DFT results

[ωB97M-V//r²SCAN+rVV10] HfF4(100) slab, reaction Hf(CH3)* + F* + Al(CH3)3(g) → Hf(CH3)2* + AlF(CH3)2(g) at a top Hf atom (originally bonded to 6 F), 1.52 nm² cell (remark: not checked against measurements): energy change on ligand uptake = 0.40 eV
[ωB97M-V//r²SCAN+rVV10] fluorinated bixbyite Y2O3(111), with 3.1 F per nm², reaction Y* + F* + Hacac(g) → Y(acac)* + HF(g) at a top Y atom (originally bonded to 3 O and 3 F), 1.94 nm² cell (remark: not checked against measurements; a state may be metastable): energy change on ligand uptake = 0.19 eV
[RPBE//r²SCAN+rVV10] fluorinated wurtzite ZnO(10-10), with 11.9 F per nm², reaction Zn(NH3)* + NH3(g) → Zn(NH3)2* at a top Zn atom (originally bonded to 4 F and 1 O), 1.34 nm² cell (remark: not checked against measurements; the surface is metastable, as it has a lower form): energy change on ligand uptake = -0.51 eV
[RPBE//r²SCAN+rVV10] a-Al2O3 with an areal fluorine density of 7.2×10¹⁴ cm⁻², reaction Al(CH3)2* + F* + Al(CH3)3(g) → Al(CH3)3* + AlF(CH3)2(g) at a top Al atom (originally bonded to 2 O and 2 F), 1.11 nm² cell (remark: not checked against measurements; a state may be metastable; one patch of a glass that a learned potential made; the surface is metastable, as it has a lower form): energy change on ligand uptake = 1.29 eV
[ωB97M-V//r²SCAN+rVV10] amorphous HfF4, reaction Hf(acac)2* + F* + Sn(acac)2(g) → Hf(acac)3* + SnF(acac)(g) at a top Hf atom (originally bonded to 6 F), 1.39 nm² cell (remark: not checked against measurements; a state may be metastable; crowded by its periodic images; includes a rearrangement of the surface; one site of one small amorphous model): energy change on ligand uptake = 0.10 eV
[HSE06-D3(BJ)//r²SCAN+rVV10] bare a-HfO2, reaction Hf(Me2amd)2* + H(Me2amd)(g) → Hf(Me2amd)3* + H* (on O) (Me2amd = N,N'-dimethylacetamidinate) at a top Hf atom (originally bonded to 5 O), 1.19 nm² cell (remark: not checked against measurements; a state may be metastable; crowded by its periodic images; one patch of a glass that a learned potential made; the last uptake includes an O atom's return to its site): energy change on ligand uptake = -1.02 eV
[rev-vdW-DF2//r²SCAN+rVV10] β-phase ZrF4(100), reaction Zr(OiPr)2* + F* + iPrOH(g) → Zr(OiPr)3* + HF(g) at a top Zr atom (originally bonded to 6 F), 1.54 nm² cell (remark: not checked against measurements; a state may be metastable): energy change on ligand uptake = 0.70 eV
[r²SCAN+rVV10] α-AlF3(01-12) with a single AlF3 ad-unit, reaction Al(C2H5)* + F* + C2H6(g) → Al(C2H5)2* + HF(g) at the added Al atom (originally bonded to 5 F), 1.92 nm² cell (remark: not checked against measurements; a state may be metastable): energy change on ligand uptake = 2.46 eV